Computed values

formula & space group & theory & result \\
\hline
orthorhombic Ag₈S₆Si & Pmn2₁, orthorhombic & r2SCAN meta-GGA & average volume of silver atoms by Bader partitioning 19.0 Å^3; average volume of silicon atoms by Bader partitioning 5.8 Å^3; average volume of sulfur atoms by Bader partitioning 23.3 Å^3 \\
LaPt2 & P6/mmm & r2SCAN meta-GGA & average volume of lanthanum atoms by Bader partitioning 20.6 Å^3; average volume of platinum atoms by Bader partitioning 24.2 Å^3 \\
W3Ge & Pm-3n & r2SCAN meta-GGA & average volume of tungsten atoms by Bader partitioning 15.5 Å^3; average volume of germanium atoms by Bader partitioning 14.5 Å^3 \\
orthorhombic Ba₃Ga₂Si₃ & Cmcm, orthorhombic & r2SCAN meta-GGA & average volume of barium atoms by Bader partitioning 29.3 Å^3; average volume of gallium atoms by Bader partitioning 21.1 Å^3; average volume of silicon atoms by Bader partitioning 30.5 Å^3 \\
orthorhombic K₂MnS₂ & Ibam, orthorhombic & r2SCAN+rVV10 & average volume of potassium atoms by Bader partitioning 22.0 Å^3; average volume of manganese atoms by Bader partitioning 12.8 Å^3; average volume of sulfur atoms by Bader partitioning 36.9 Å^3 \\
orthorhombic CsSnF₃ (cesium trifluorostannate) & Pnma, orthorhombic & r2SCAN meta-GGA & average volume of cesium atoms by Bader partitioning 35.8 Å^3; average volume of tin atoms by Bader partitioning 25.4 Å^3; average volume of fluorine atoms by Bader partitioning 16.6 Å^3 \\
rhombohedral IrOSc₃ & R3̄c, rhombohedral & r2SCAN meta-GGA & average volume of scandium atoms by Bader partitioning 11.0 Å^3; average volume of iridium atoms by Bader partitioning 35.7 Å^3; average volume of oxygen atoms by Bader partitioning 11.9 Å^3 \\
monoclinic BaC₂O₆Pb & C2/c, monoclinic & r2SCAN meta-GGA & average volume of barium atoms by Bader partitioning 24.5 Å^3; average volume of lead atoms by Bader partitioning 21.9 Å^3; average volume of carbon atoms by Bader partitioning 3.4 Å^3; average volume of oxygen atoms by Bader partitioning 15.8 Å^3 \\
orthorhombic AuGe₄Na₃ & Pmmn, orthorhombic & r2SCAN meta-GGA & average volume of sodium atoms by Bader partitioning 10.6 Å^3; average volume of gold atoms by Bader partitioning 31.4 Å^3; average volume of germanium atoms by Bader partitioning 31.4 Å^3 \\
tetragonal GaInPd₁₄ & P4/mmm, tetragonal & r2SCAN meta-GGA & average volume of palladium atoms by Bader partitioning 15.4 Å^3; average volume of indium atoms by Bader partitioning 13.8 Å^3; average volume of gallium atoms by Bader partitioning 11.9 Å^3 \\
trigonal Cr₈HfNb₃ & P3m1, trigonal & r2SCAN meta-GGA & average volume of hafnium atoms by Bader partitioning 13.5 Å^3; average volume of niobium atoms by Bader partitioning 15.2 Å^3; average volume of chromium atoms by Bader partitioning 13.7 Å^3 \\
hexagonal Ga₁₅Zn & P6̄m2, hexagonal & r2SCAN meta-GGA & average volume of zinc atoms by Bader partitioning 15.8 Å^3; average volume of gallium atoms by Bader partitioning 18.7 Å^3 \\